Computed values

Calculations on a Ga atom occupying an Al lattice site next to a Li atom occupying an Al lattice site (Ga_Al–Li_Al) in aluminum nitride (AlN) (charge -1, spin 1/2, about Cs symmetry, nucleus: Al with 4 N at 1.87 to 1.91 Å, 1.88 Å from the atom with the most spin, mean of 2 alike) with HSE06 (remark: the isotropic part lacks core polarization) yield an a_iso(²⁷Al) of -27.3 MHz and an axial part b of the aluminum-27 hyperfine interaction (A∥ = A_iso + 2b) of 1.07 MHz.

Calculations on Y on Al's site next to a vacancy of O in alpha-Al2O3 (R-3c) (charge +1, spin 1/2, about C1 symmetry, nucleus: Al with 5 O at 1.79 to 1.98 Å, 2.94 Å from the atom with the most spin) with r2SCAN on HSE06 geometries (remark: the isotropic part lacks core polarization) yield an a_iso(²⁷Al) of 48.7 MHz and an axial part b of the aluminum-27 hyperfine interaction (A∥ = A_iso + 2b) of 8.07 MHz.